Y4Ir3 [R-3m, No. 166] was studied in r2SCAN, where its ε″ (interband, 3 eV) equals 8.9 and its ε″ (interband, 5 eV) equals 9.8.

Within r²SCAN+rVV10, ordered YTe0.75Se0.25 [R-3m, No. 166] is found to have an ε″ (interband, 3 eV) of 2.2 and an ε″ (interband, 5 eV) of 7.9.

RhPtSn4 [P4/mmm, No. 123] was studied in r2SCAN, where its ε″ (interband, 0.5 eV) equals 31, its ε″ (interband, 0.75 eV) equals 24, its ε″ (interband, 1 eV) equals 22, its ε″ (interband, 1.25 eV) equals 21, its ε″ (interband, 1.5 eV) equals 20 and its ε″ (interband, 2 eV) equals 19.

Within r2SCAN, Ir4ZnAl3 [Pmmm, No. 47] is found to have an ε″ (interband, 0.5 eV) of 26, an ε″ (interband, 0.75 eV) of 19, an ε″ (interband, 1 eV) of 13, an ε″ (interband, 1.25 eV) of 13, an ε″ (interband, 1.5 eV) of 16 and an ε″ (interband, 2 eV) of 14.

Cu3Ag [Pmma, No. 51] was studied in r2SCAN, where its ε″ (interband, 3 eV) equals 6.0 and its ε″ (interband, 5 eV) equals 5.2.

Sc4RuRh2 [R-3m, No. 166] was studied in r2SCAN, where its ε″ (interband, 0.5 eV) equals 83, its ε″ (interband, 0.75 eV) equals 63, its ε″ (interband, 1 eV) equals 46, its ε″ (interband, 1.25 eV) equals 25, its ε″ (interband, 1.5 eV) equals 21 and its ε″ (interband, 2 eV) equals 12.

SrAuAl3 [I4mm] was studied in r2SCAN, where its ε″ (interband, 3 eV) equals 13 and its ε″ (interband, 5 eV) equals 4.2.

La2ScAgO [P4/mmm] was studied in r2SCAN, where its ε″ (interband, 3 eV) equals 6.9 and its ε″ (interband, 5 eV) equals 4.4.

Within r2SCAN, Ag2ZnSn [P4/mmm] is found to have an ε″ (interband, 3 eV) of 6.5 and an ε″ (interband, 5 eV) of 4.4.

Within r2SCAN, NiGeSe [Pca21] is found to have an ε″ (interband, 0.5 eV) of 4.1, an ε″ (interband, 0.75 eV) of 8.0, an ε″ (interband, 1 eV) of 24, an ε″ (interband, 1.25 eV) of 21, an ε″ (interband, 1.5 eV) of 24 and an ε″ (interband, 2 eV) of 34.

Ca3GaP [Pnma, No. 62] was studied in r²SCAN+rVV10, where its ε″ (interband, 0.5 eV) equals 13, its ε″ (interband, 0.75 eV) equals 10, its ε″ (interband, 1 eV) equals 16, its ε″ (interband, 1.25 eV) equals 12, its ε″ (interband, 1.5 eV) equals 9.2 and its ε″ (interband, 2 eV) equals 11.

Within r2SCAN, Sr4Pt2Au [R-3m, No. 166] is found to have an ε″ (interband, 0.5 eV) of 44, an ε″ (interband, 0.75 eV) of 51, an ε″ (interband, 1 eV) of 30, an ε″ (interband, 1.25 eV) of 17, an ε″ (interband, 1.5 eV) of 13 and an ε″ (interband, 2 eV) of 6.0.

Within r2SCAN, Ca8Pt2Au3 [Cmmm, No. 65] is found to have an ε″ (interband, 0.5 eV) of 68, an ε″ (interband, 0.75 eV) of 52, an ε″ (interband, 1 eV) of 29, an ε″ (interband, 1.25 eV) of 29, an ε″ (interband, 1.5 eV) of 22 and an ε″ (interband, 2 eV) of 9.0.

Within r2SCAN, RhIn3 [Pnma, No. 62] is found to have an ε″ (interband, 3 eV) of 17 and an ε″ (interband, 5 eV) of 8.8.

Within r2SCAN, Sr3Al2Sn2 [Immm, No. 71] is found to have an ε″ (interband, 0.5 eV) of 3.4, an ε″ (interband, 0.75 eV) of 4.6, an ε″ (interband, 1 eV) of 9.2, an ε″ (interband, 1.25 eV) of 9.4, an ε″ (interband, 1.5 eV) of 9.9 and an ε″ (interband, 2 eV) of 16.

Zr2Cu3Zn [P63/mmc] was studied in r2SCAN, where its ε″ (interband, 0.5 eV) equals 65, its ε″ (interband, 0.75 eV) equals 65, its ε″ (interband, 1 eV) equals 51, its ε″ (interband, 1.25 eV) equals 37, its ε″ (interband, 1.5 eV) equals 30 and its ε″ (interband, 2 eV) equals 21.